Calculated properties

At the HSE06 level, hafnium-site palladium in ordered Hf0.5Zr0.5O2 (space group P21) (alloy with ordered site occupancies) shows a distance from the Pd atom to its nearest neighbour, O (charge +2) of 1.92 Å, a displacement of the Pd atom from the lattice site (charge +2) of 0.51 Å, a distance from the Pd atom to its nearest neighbour, O (charge +1) of 1.94 Å, a displacement of the Pd atom from the lattice site (charge +1) of 0.38 Å, a distance from the Pd atom to its nearest neighbour, O (charge 0) of 1.96 Å and a displacement of the Pd atom from the lattice site (charge 0) of 0.34 Å. According to HSE06, lanthanum-site palladium in cubic La2O3 (space group Ia-3) (Wyckoff 8a site, 6-fold coordinated by O, mean neighbour distance 2.45 Å) (remark: this charge state isn't settled) has a distance from the Pd atom to its nearest neighbour, O (charge +3) of 1.99 Å, a displacement of the Pd atom from the lattice site (charge +3) of 0.32 Å, a distance from the Pd atom to its nearest neighbour, O (charge +1) of 2.10 Å, a displacement of the Pd atom from the lattice site (charge +1) of 0.00 Å, a distance from the Pd atom to its nearest neighbour, O (charge 0) of 2.13 Å and a displacement of the Pd atom from the lattice site (charge 0) of 0.05 Å.